Computed values

At the binary-encounter-Bethe (BEB) theory on Hartree-Fock orbitals with an ωB97M-V threshold level, gaseous CH2(SiCl3)2 (name: bis(trichlorosilyl)methane) (remark: not checked against measurements) shows an electron energy at the peak of the ionisation cross section of 72 eV.

At the binary-encounter-Bethe (BEB) theory on Hartree-Fock orbitals with an ωB97M-V threshold level, gaseous HSCH2CH2SH (name: 1,2-ethanedithiol) (remark: not checked against measurements) shows an electron energy at the peak of the ionisation cross section of 67 eV.

According to binary-encounter-Bethe (BEB) theory on Hartree-Fock orbitals with an ωB97M-V threshold, gaseous PGMEA (name: 1-methoxy-2-propyl acetate) (remark: not checked against measurements) has an electron energy at the peak of the ionisation cross section of 86 eV.

At the binary-encounter-Bethe (BEB) theory on Hartree-Fock orbitals with an ωB97M-V threshold level, gaseous butyrolactone (name: γ-butyrolactone) (remark: not checked against measurements) shows an electron energy at the peak of the ionisation cross section of 89 eV.

According to binary-encounter-Bethe (BEB) theory on Hartree-Fock orbitals with an ωB97M-V threshold, gaseous HCO (name: formyl radical) (remark: not checked against measurements) has an electron energy at the peak of the ionisation cross section of 91 eV.

According to binary-encounter-Bethe (BEB) theory on Hartree-Fock orbitals with an ωB97M-V threshold, gaseous 2-C4F8 (name: (E)-octafluoro-2-butene) (remark: not checked against measurements) has an electron energy at the peak of the ionisation cross section of 124 eV.

According to binary-encounter-Bethe (BEB) theory on Hartree-Fock orbitals with an ωB97M-V threshold, gaseous C2F5COF (name: pentafluoropropionyl fluoride) (remark: not checked against measurements) has an electron energy at the peak of the ionisation cross section of 125 eV.

At the binary-encounter-Bethe (BEB) theory on Hartree-Fock orbitals with an ωB97M-V threshold level, gaseous c-C4F8 (name: octafluorocyclobutane) (remark: not checked against measurements; its ionization threshold is unsure) shows an electron energy at the peak of the ionisation cross section of 126 eV.